First-principles data

Formula; Case; Method; Remark; Result
a-GaZnO (Ga:Zn = 1:1); "O atom (bonded to 1 Ga and 3 Zn; 2.68 Å from the defect) at an O vacancy holding one H (charge -1; as H on metal; the missing O was bonded to 3 Ga; nearest metals Ga at 1.8 Å, Ga at 1.9 Å, Ga at 2.3 Å, Zn at 3.1 Å and Zn at 3.2 Å)"; HSE06 on r²SCAN geometries; "such values missed their lab check; a learned potential made the glass; metals trap two of the electrons, and in HSE06 such forms are almost never as stable as charge +1"; quadrupole coupling C_Q of ¹⁷O 2.51 MHz
am-In2O3; "O atom (bonded to 3 In; 3.85 Å from the defect) at interstitial H (charge -1; as H on metal; nearest metals In at 1.9 Å, In at 2.0 Å, In at 2.8 Å, In at 2.8 Å and In at 3.1 Å)"; HSE06 on r²SCAN geometries; "such values missed their lab check; a learned potential made the glass; usually not the lowest form at this charge; includes a lasting rearrangement of the glass"; quadrupole coupling C_Q of ¹⁷O 2.48 MHz
amorphous mixed oxide of indium, gallium and zinc in the atomic proportions 5:1:3; "O atom (bonded to 2 In and 2 Zn; 2.69 Å from the defect) at an O vacancy holding two H (charge +2; as one H on metal and a hydroxyl; the missing O was bonded to 2 In and 1 Zn; nearest metals In at 2.0 Å, In at 2.1 Å, Zn at 2.3 Å, In at 3.2 Å and Zn at 3.3 Å)"; LAK on r²SCAN geometries; "such values missed their lab check; a learned potential made the glass"; quadrupole coupling C_Q of ¹⁷O 3.29 MHz
amorphous InGaZnO4; "O atom (bonded to 3 In and 1 Zn; 3.17 Å from the defect) at an O vacancy (charge 0; the missing O was bonded to 1 In, 1 Ga and 1 Zn; nearest metals In at 1.6 Å, Ga at 1.7 Å, Zn at 2.2 Å, Zn at 3.0 Å and Ga at 3.6 Å)"; r²SCAN; "such values missed their lab check; a learned potential made the glass"; "quadrupole coupling C_Q of ¹⁷O -2.73 MHz; field-gradient asymmetry η 0.66"
amorphous mixed oxide of indium, gallium and zinc in the atomic proportions 3:1:2; "O atom (bonded to 1 In and 2 Ga; 3.11 Å from the defect) at an O vacancy holding one H (charge +1; as H on metal; the missing O was bonded to 1 In, 1 Ga and 2 Zn; nearest metals Zn at 2.0 Å, Zn at 2.0 Å, In at 2.5 Å, Ga at 2.9 Å and Ga at 3.2 Å)"; LAK on r²SCAN geometries; "such values missed their lab check; a learned potential made the glass"; quadrupole coupling C_Q of ¹⁷O 4.99 MHz
amorphous In-Ga-Zn oxide (In:Ga:Zn = 1:2:1); O atom (bonded to 3 In and 1 Ga at 1.95 to 2.22 Å), defect-free, quenched sample 3; HSE06 on r²SCAN geometries; "such values missed their lab check; a learned potential made the glass"; quadrupole coupling C_Q of ¹⁷O 1.52 MHz
amorphous mixed oxide of indium, gallium and zinc in the atomic proportions 1:1:2; "O atom (bonded to 2 In and 2 Zn; 2.87 Å from the defect) at an O vacancy holding one H (charge +1; as H on metal; the missing O was bonded to 1 In, 1 Ga and 2 Zn; nearest metals Zn at 1.9 Å, Ga at 1.9 Å, In at 2.2 Å, Zn at 2.4 Å and In at 3.4 Å)"; LAK on r²SCAN geometries; "such values missed their lab check; a learned potential made the glass"; quadrupole coupling C_Q of ¹⁷O -2.37 MHz
amorphous In-Ga-Zn oxide (In:Ga:Zn = 4:2:3); O atom (bonded to 2 In and 2 Zn at 1.94 to 2.22 Å), defect-free, quenched sample 3; LAK on r²SCAN geometries; "such values missed their lab check; a learned potential made the glass"; quadrupole coupling C_Q of ¹⁷O -1.49 MHz
am-Ga2O3; "O atom (bonded to 3 Ga; 2.24 Å from the defect) at an O vacancy (charge +2; the missing O was bonded to 4 Ga; nearest metals Ga at 2.1 Å, Ga at 2.2 Å, Ga at 2.3 Å, Ga at 2.4 Å and Ga at 3.3 Å)"; HSE06 on r²SCAN geometries; "such values missed their lab check; a learned potential made the glass; the sign means little, as η is near 1"; quadrupole coupling C_Q of ¹⁷O 5.36 MHz
amorphous mixed oxide of indium, gallium and zinc in the atomic proportions 1:3:2; O atom (bonded to 2 In and 2 Ga at 1.86 to 2.19 Å), quenched, defect-free, sample ID 2; r²SCAN; "such values missed their lab check; a learned potential made the glass"; "quadrupole coupling C_Q of ¹⁷O -0.99 MHz; field-gradient asymmetry η 0.71"
amorphous mixed oxide of indium, gallium and zinc in the atomic proportions 1:1:4; "O atom (bonded to 2 Ga and 2 Zn; 2.52 Å from the defect) at an O vacancy holding two H (charge 0; as two H on metals; the missing O was bonded to 2 Ga and 1 Zn; nearest metals Zn at 1.9 Å, Ga at 1.9 Å, Ga at 2.1 Å, Ga at 3.0 Å and Ga at 3.1 Å)"; r²SCAN; "such values missed their lab check; a learned potential made the glass; includes a lasting rearrangement of the glass; the sign means little, as η is near 1"; "quadrupole coupling C_Q of ¹⁷O -2.28 MHz; field-gradient asymmetry η 0.94"
amorphous In-Ga-Zn oxide (In:Ga:Zn = 2:1:3); "O atom (bonded to 1 In and 3 Zn; 3.98 Å from the defect) at an O vacancy holding two H (charge 0; as two H on metals; the missing O was bonded to 1 In and 2 Zn; nearest metals Zn at 2.2 Å, In at 2.2 Å, Zn at 2.4 Å, In at 2.9 Å and Zn at 3.2 Å)"; HSE06 on r²SCAN geometries; "such values missed their lab check; a learned potential made the glass"; quadrupole coupling C_Q of ¹⁷O 4.51 MHz
amorphous In-Zn oxide (In:Zn = 1:2); "O atom (bonded to 2 In and 2 Zn; 2.98 Å from the defect) at interstitial H (charge +1; as a hydroxyl; nearest metals Zn at 2.4 Å, Zn at 2.6 Å, Zn at 2.6 Å, In at 2.7 Å and In at 2.8 Å)"; r²SCAN; "such values missed their lab check; a learned potential made the glass"; "quadrupole coupling C_Q of ¹⁷O 3.48 MHz; field-gradient asymmetry η 0.71"
amorphous In-Ga-Zn oxide (In:Ga:Zn = 2:1:1); "O atom (bonded to 2 In and 1 Zn; 3.07 Å from the defect) at an O vacancy (charge +2; the missing O was bonded to 2 In and 1 Ga; nearest metals In at 2.2 Å, Ga at 2.7 Å, Zn at 2.7 Å, In at 2.7 Å and Zn at 3.0 Å)"; r²SCAN; "such values missed their lab check; a learned potential made the glass; the sign means little, as η is near 1"; "quadrupole coupling C_Q of ¹⁷O -5.84 MHz; field-gradient asymmetry η 0.95"
amorphous In-Ga-Zn oxide (In:Ga:Zn = 5:1:6); "O atom (bonded to 1 Ga and 2 Zn; 1.99 Å from the defect) at interstitial H (charge +1; as a hydroxyl; nearest metals Zn at 2.6 Å, Ga at 2.7 Å, Zn at 2.8 Å, Zn at 2.8 Å and In at 2.9 Å)"; HSE06 on r²SCAN geometries; "such values missed their lab check; a learned potential made the glass"; quadrupole coupling C_Q of ¹⁷O -2.66 MHz
amorphous mixed oxide of indium, gallium and zinc in the atomic proportions 4:1:1; "O atom (bonded to 2 In and 2 Zn; 3.85 Å from the defect) at interstitial H (charge -1; as a hydroxyl; nearest metals Ga at 2.3 Å, In at 2.4 Å, In at 2.6 Å, Zn at 2.7 Å and In at 2.7 Å)"; HSE06 on r²SCAN geometries; "such values missed their lab check; a learned potential made the glass; metals trap two of the electrons, and in HSE06 such forms are almost never as stable as charge +1"; quadrupole coupling C_Q of ¹⁷O 1.94 MHz
amorphous In-Ga oxide (In:Ga = 1:1); "O atom (bonded to 2 In and 1 Ga; 2.89 Å from the defect) at interstitial H (charge -1; as H on metal; nearest metals In at 1.7 Å, In at 2.0 Å, Ga at 3.2 Å, Ga at 3.5 Å and In at 3.5 Å)"; r²SCAN; "such values missed their lab check; a learned potential made the glass; usually not the lowest form at this charge; includes a lasting rearrangement of the glass"; "quadrupole coupling C_Q of ¹⁷O 3.14 MHz; field-gradient asymmetry η 0.10"
a-InGaO (In:Ga = 3:1); "O atom (neighbours In at 2.08 Å (which has 4 O), In at 2.09 Å (5 O), In at 2.63 Å (6 O); 3.28 Å from the defect) at an O vacancy (charge 0; the missing O was bonded to 3 In and 1 Ga; nearest metals In at 1.9 Å, In at 2.2 Å, In at 2.5 Å, Ga at 3.1 Å and Ga at 3.5 Å)"; r²SCAN; "such values missed their lab check; a learned potential made the glass; it may ionize in a larger cell; includes a lasting rearrangement of the glass"; "quadrupole coupling C_Q of ¹⁷O 4.33 MHz; field-gradient asymmetry η 0.48"
amorphous mixed oxide of indium, gallium and zinc in the atomic proportions 2:1:2; "O atom (bonded to 2 In and 1 Zn; 2.90 Å from the defect) at an O vacancy holding two H (charge 0; as two H on metals; the missing O was bonded to 3 In and 1 Ga; nearest metals Ga at 1.9 Å, In at 2.3 Å, In at 2.6 Å, In at 2.6 Å and Ga at 3.3 Å)"; LAK on r²SCAN geometries; "such values missed their lab check; a learned potential made the glass"; quadrupole coupling C_Q of ¹⁷O 3.58 MHz
amorphous In-Ga oxide (In:Ga = 1:5); "O atom (bonded to 3 Ga; 3.80 Å from the defect) at interstitial H (charge +1; as a hydroxyl; nearest metals Ga at 2.3 Å, Ga at 2.4 Å, Ga at 2.5 Å, Ga at 2.8 Å and Ga at 3.4 Å)"; HSE06 on r²SCAN geometries; "such values missed their lab check; a learned potential made the glass; includes a lasting rearrangement of the glass"; quadrupole coupling C_Q of ¹⁷O 4.80 MHz